Task: estimate the HSE06-D3(BJ)//r2SCAN+rVV10 result for the etch step (*CH2)SiF(CH3)2 + H2O(g) → *CH3 + SiF(CH3)2(OH)(g) (H2O breaking the last Si-C back bond) on α-cristobalite SiO2(101) with 4.9 single silanols per nm² (1.63 nm² cell).
Answer: vacuum-aligned lowest unoccupied level of the product slab, free of gaseous products -1.32 eV

Task: estimate the r2SCAN+rVV10 result for the removal of one surface atom as Au(g) on Au(111) slab, initially bare, with O surface coverage of 13.7 atoms per square nanometre (periodic surface cell, 0.87 nm² in area) (remark: not checked against measurements; a rebuilt layer, which a real surface needn't reach; an upper bound).
Answer: E_rem, lowest value among the sites found, any ligands sourced from the surface 4.50 eV

Task: estimate the HSE06 on r2SCAN geometries result for an O atom (bonded to 1 In and 2 Zn; 3.88 Å from the defect) at an O vacancy holding two H (charge 0; as two H on metals; the missing O was bonded to 2 In and 1 Zn; nearest metals Zn at 2.0 Å, In at 2.1 Å, Zn at 2.9 Å, In at 3.1 Å and Zn at 3.4 Å) in amorphous In-Ga-Zn oxide (In:Ga:Zn = 2:1:2) (remark: such values missed their lab check; a learned potential made the glass; includes a lasting rearrangement of the glass).
Answer: C_Q(¹⁷O) 4.80 MHz

Task: estimate the r2SCAN meta-GGA result for a Zn atom (bonded to 4 O; 3.97 Å from the defect) at an O vacancy holding one H (charge -1; as H on metal; the missing O was bonded to 3 In and 1 Zn; nearest metals In at 2.0 Å, Zn at 2.4 Å, In at 2.4 Å, In at 2.5 Å and Zn at 2.9 Å) in amorphous In-Ga-Zn oxide (In:Ga:Zn = 2:1:3) (remark: not checked against measurements; a learned potential made the glass; metals trap two of the electrons, and in HSE06 such forms are almost never as stable as charge +1; includes a lasting rearrangement of the glass; without the cell's charged background, about 0.2 eV higher per unit of positive charge; with the core hole its sign may differ).
Answer: initial-state chemical shift of the Zn 1s binding energy from its mean in the defect-free film 0.27 eV and initial-state zinc 1s core-electron binding energy minus that of the same atom without the defect -0.16 eV